crystal, system, theory, quadrupolar coupling constant χ of oxygen-17 [MHz], net unpaired spin inside the atomic Voronoi polyhedron [electrons]
corundum (Al2O3), "(Ga_{Al} + Cu_{i}) complex, charge +3, spin 1, about C1 symmetry, nucleus: O with 1 Cu at 1.90 Å, 3 Al at 1.90 to 2.11 Å and 1 Ga at 2.20 Å, 1.9 Å from the atom with the most spin", r²SCAN on HSE06 geometries, -3.54, 0.167